Simulation summary

Crystal	Symmetry	Theory	ΔE_f [eV per atom]
elpasolite Rb2NaYF6	Fm-3m	DFT-HSE06	-3.5
trigonal Sr₄H₄I₃Br	P3m1	r²SCAN+rVV10	-1.3
hexagonal LiSr₂AuSb₂	P6̄m2	DFT (LDA)	-1.0
monoclinic Ba(N₃)Br	P2₁/m	DFT-r2SCAN	-0.9
hexagonal Ba₆AuInN₂	P6̄m2	DFT-r2SCAN	-0.6
orthorhombic LuSeF	Cmcm	DFT-PBE	-2.8
rhombohedral ScTiC₂	R3̄m	DFT-PBEsol	-0.6
cubic CsInBr₃	Fm3̄m	r²SCAN+rVV10	-1.4
tetragonal CaPd₂Be₂	I4/mmm	DFT-r2SCAN	-0.4
Sr2GaGeP	P21/m	r²SCAN+rVV10	-0.9
monoclinic Na₂SnO₂	P2₁/c	r²SCAN+rVV10	-1.5
tetragonal Nd₂Ti₂O₇	I4/mmm	DFT-r2SCAN	-3.5
Cs6PtTe2	P-62m	r²SCAN+rVV10	-0.9
hexagonal Lu₄PbC₂Sb	P6̄m2	r²SCAN+rVV10	-0.8
rhombohedral SnAs₂Te₄	R3̄m	DFT-r2SCAN	0.0
Li3Fe2O5	C2/m	r²SCAN+U	-1.9
orthorhombic TaNbSn	Cmcm	DFT-r2SCAN	-0.1
orthorhombic TiNbB₄	Pmmm	DFT-r2SCAN	-0.9
LaPt2Be2C	I4/mmm	DFT-PBEsol	-0.6
cubic Ra₂AuBi	Fm3̄m	r²SCAN+rVV10	-0.9
rhombohedral LiC₈	R3m	r²SCAN+rVV10	0.0
tetragonal LiAcSb₂Se	P4/nmm	DFT-PBEsol	-1.1
rhombohedral Nb₂CS₂	R3̄m	r²SCAN+D3	-1.0
monoclinic CaLu₂Po₄	P2/m	r²SCAN+rVV10	-1.3